Computed values

r²SCAN run on hexagonal K6MgO4 (#186), (21-30) surface plane, top layer K, then K (out of KMgO), K, half a layer of O, half a layer of O, 2 K, half a layer of O, MgO (out of KMgO) and K, from the bulk band edges (remark: The ionisation energy lies outside the usual range, so it may be wrong) finished: ionization energy = 1.68 eV
r2SCAN+U run on orthorhombic LaMoO4 (#63), (100) surface plane, top layer LaMoO4, then LaMoO4, from the bulk band edges finished: ionization energy = 4.87 eV
r2SCAN+U run on BaCr2(P2O7)2 (P-1), (001) surface, ending in O over PO, from the bulk band edges finished: ionization energy = 9.12 eV
r2SCAN+rVV10 run on rock-salt PbS, (210) surface plane, top layer PbS, then PbS, from the bulk band edges finished: ionization energy = 4.38 eV [measured: PbS (Fm-3m): ionisation energy 5 eV (photoemission threshold)]
r²SCAN run on monoclinic LaGaTiO5 (#15), (11-2) surface plane, top layer O, then O and O, from the bulk band edges finished: ionization energy = 6.54 eV
HSE06 run on tetragonal GdBi2O4I (#123), (102) surface plane, top layer O, then O and GdBi2I, from the bulk band edges finished: ionization energy = 6.11 eV
r2SCAN+U run on Sr2V3O8 (C2/m), (110) surface, ending in O over O and SrV, from the bulk band edges finished: ionization energy = 4.44 eV
r2SCAN+rVV10 run on triclinic Cs4MnAs2S8 (#2), (010) surface plane, top layer Cs, then S, from the bulk band edges finished: ionization energy = 4.13 eV